DFT results

At the DFT (r2SCAN) level, LaTlInSbSe4 in P2/m (remark: doubtful: the gap is so narrow that the bands may be inverted) shows a me* of 0.19 mₑ.

According to GLLB-SC, ZrGeO4 in I41/a (-0.5% biaxial strain in the (001) plane) has a me* of 0.89 mₑ.

According to DFT (r2SCAN), ordered Sn0.2Si0.8C in P3m1 has a me* of 0.36 mₑ.

At the DFT (r2SCAN) level, Cd5ZnSTe5 in P3m1 shows a me* of 0.12 mₑ.

According to vdW-DF-cx, ordered Cs0.5K0.5IO3 in Pm (biaxial ε∥ = -0.75%, (001) plane) has a me* of 0.58 mₑ.

At the DFT (LDA) level, BaSrAgSb in F-43m (remark: doubtful: the gap is so narrow that the bands may be inverted) shows a me* of 0.13 mₑ.

At the mBJ level, 2H-InAgO2 in P63/mmc shows a me* of 0.39 mₑ.

According to DFT (LDA), C31H19N3 in Cc (at 4.5 GPa) has a me* of 3.63 mₑ.

According to DFT (LDA), Br4Ge in I-42m has a me* of 0.88 mₑ.

According to DFT (r2SCAN), InScZnO4 in R3m (+2% biaxial strain in the (0001) plane, other dimensions held) has a me* of 0.27 mₑ.

According to HSE06+D3(BJ), C10H6F6N2O2 in P-1 (at 6 GPa) (remark: doubtful: the cell isn't fully relaxed) has a me* of 1.61 mₑ.

At the DFT (r2SCAN) level, BrF2I3Rb2 in Amm2 (Amm2 ordering, 0% unlike pairs) shows a me* of 0.41 mₑ.

At the rVV10 level, C14H6Mn2O6 in P-1 (at 3 GPa) (remark: doubtful) shows a me* of 5.58 mₑ.

At the DFT (r2SCAN) level, C2Cl3N in Cmc21 (under an applied pressure of 3 GPa) shows a me* of 1.22 mₑ.

At the DFT (PBEsol) level, BaGa2Al2O7 in R32 shows a me* of 0.46 mₑ.

According to GFN1-xTB (tight binding), GeN8PbSi4 in Pm has a me* of 1.52 mₑ.

At the HISS level, LiLuRhSb in F-43m shows a me* of 0.28 mₑ.

At the hybrid DFT (HSE06) level, ordered Fr2KI0.5Cl2.5 in P-3m1 (under an applied pressure of 4 GPa) shows a me* of 0.39 mₑ.

According to DFT (r2SCAN), Mg4O5Sr in C2/m (biaxial ε∥ = +3%, (001) plane) has a me* of 0.36 mₑ.

According to DFT (r2SCAN), ordered Cd0.4Zn0.6Se0.6Te0.4 in Cm has a me* of 0.10 mₑ.

At the vdW-DF3-opt2 level, ordered Mg0.25Cd0.5Zn0.25Te in Pmm2 shows a me* of 0.09 mₑ.

At the DFT (r2SCAN) level, Mg2PbSeTe2 in Cm shows a me* of 0.63 mₑ.

According to HSE06+D3(BJ), C6H4Br2O2Se in Pc (remark: doubtful) has a me* of 1.11 mₑ.

At the hybrid DFT (HSE06) level, K2SiAsP in Ima2 shows a me* of 0.72 mₑ.

At the DFT (r2SCAN) level, Cd7STe6 in I-4m2 shows a me* of 0.09 mₑ.

At the WC level, AgLiP2Sr2 in Amm2 shows a me* of 0.34 mₑ.

According to r2SCAN+D3(BJ), C2H2N4O12 in P21/c (biaxial ε∥ = +1.2%, (010) plane) (remark: doubtful) has a me* of 8.71 mₑ.

At the DFT (r2SCAN) level, F5ScSr in Immm (remark: doubtful) shows a me* of 3.31 mₑ.

According to DFT (r2SCAN), Ba2Si3O8 in P21 (+1.5% biaxial strain in the (001) plane, other dimensions held) has a me* of 0.47 mₑ.

According to r2SCAN+rVV10, BiS3Sc in R3c (biaxial ε∥ = -2%, (0001) plane) has a me* of 0.66 mₑ.

At the DFT (r2SCAN) level, BaO3Ti in P3m1 shows a me* of 1.63 mₑ. In the lab, BaO3Ti (P4mm) shows an electron mass of 6.5 m_e (n-type).

According to SCAN+rVV10, K2YAsO4 in P2/m (remark: doubtful) has a me* of 0.54 mₑ.